clean Si(001)-(2×1), reaction NH3(g) → NH2* + H* (dissociative adsorption) at neighbouring atoms of two dimers in one row (bare Ge and bare Ge), 2.36 nm² supercell / transition-state theory on rev-vdW-DF2//r2SCAN+rVV10 (remark: r2SCAN+rVV10 missed its lab check on barriers; a state with two lone dangling bonds may have a lower, spin-polarized form; the adsorbed state is at another site) / log10 of the rate coefficient in s⁻¹ for crossing the barrier out of the adsorbed state at 400 °C 1.8 / log10 of the rate coefficient in s⁻¹ for crossing the barrier out of the adsorbed state at 600 °C 4.2 / log10 of the rate coefficient in s⁻¹ for crossing the barrier out of the adsorbed state at 800 °C 5.8 / log10 of the rate coefficient in s⁻¹ for crossing the barrier out of the adsorbed state at 1000 °C 6.9
Si(111), with one H on each top Si atom, etch step (*Si)SiHCl2 + HF(g) + H2O(g) → *SiH + H2O(g) + SiHCl2F(g) (HF breaking the last Si-Si back bond, with H2O as the proton's relay), 1.15 nm² cell / transition-state theory on HSE06-D3(BJ)//r2SCAN+rVV10 with a CCSD(T) cluster correction (remark: r2SCAN+rVV10 missed its lab check on barriers; a lower path may exist) / common logarithm of the rate coefficient in s⁻¹ for crossing the barrier from the adsorbed state at 25 °C -27.5 / common logarithm of the rate coefficient in s⁻¹ for crossing the barrier from the adsorbed state at 250 °C -11.2 / common logarithm of the rate coefficient in s⁻¹ for crossing the barrier from the adsorbed state at 600 °C -2.6
α-cristobalite SiO2(101) with 4.9 single silanols per nm², etch step (*O)2SiF2 + HF(g) + HF(g) → (*O)SiF3 + *OH + HF(g) (HF breaking the Si-O back bond, with a second HF as the proton's relay; once the site has reacted with 1 HF), 1.63 nm² cell / transition-state theory on ωB97M-V//r2SCAN+rVV10 with a CCSD(T) cluster correction (remark: r2SCAN+rVV10 missed its lab check on barriers; a higher saddle may lie on the way) / log10 of the unimolecular rate constant in s⁻¹ at 25 °C, adsorbed state to transition state -14.8 / log10 of the unimolecular rate constant in s⁻¹ at 250 °C, adsorbed state to transition state -3.5 / log10 of the unimolecular rate constant in s⁻¹ at 600 °C, adsorbed state to transition state 2.4